model native CuO_x surface (Cu2O(100), 5.6 bridge-bonded OH per nm²) relative to an amorphous SiO2 surface (4.1 OH per nm²), initial uptake of (2,4-dimethylpentadienyl)(ethylcyclopentadienyl)ruthenium with no inhibitor, at 10 Pa precursor; transition-state theory on HSE06-D3(BJ)//r2SCAN+rVV10 (no better than guessing on published processes) (remark: r2SCAN+rVV10 missed its lab check on sticking probabilities; first steps on ideal surfaces, not a film's selectivity; one patch of a glass that a learned potential made; the slab has a lower form; this approach missed its lab check on selectivity; uptake on SiO2 is rough; uptake on oxidised Cu may be too low); log10 of the uptake rate on oxidised Cu over that on SiO2 (250 °C): -1.8; log10 of the uptake rate on oxidised Cu over that on SiO2 (350 °C): -2.6